Computed values

According to r2SCAN, Pd4SrY (F-43m, no. 216) has a ⟨V_Bader⟩(Sr) of 17.1 Å3, a ⟨V_Bader⟩(Y) of 16.4 Å3 and a ⟨V_Bader⟩(Pd) of 20.7 Å3.

At the r2SCAN level, RbLi6(BO3)2F (Pnma) shows a number of electrons in occupied 2p states per F atom of 5.9 and a DOS-weighted average of E − E_VBM over occupied F 2p states of -2.66 eV.

According to r2SCAN, Al4IrPtSr2 (Amm2, no. 38) has an atomic volume of 22.3 A^3/atom.

According to r2SCAN, Al3Pd2Sr (Cmcm, no. 63) has a product of resistivity and electron mean free path along the least favourable axis of 22.5 ×10⁻¹⁶ Ω m².